DFT results

Task: estimate the PBEsol ΔSCF on HSE06 geometries result for an O atom (bonded to 3 Si at 1.76 to 1.81 Å; 4.7 Å from the defect's centre; 5.7 Å into the amorphous SiO2 from the other interface) at an O vacancy (charge +2; 3.0 Å into the amorphous SiO2 from the interface) in a stack of a-SiO₂/a-InGaZnO₄ stack (remark: atoms' shifts narrowly missed their lab check; one small model of the interface; includes a wider rearrangement of the stack; atoms move off their sites; includes this model's interface dipole).
Answer: core-hole screening part of the oxygen 1s XPS peak shift from the mean position inside the defect-free amorphous InGaZnO₄ layer 1.45 eV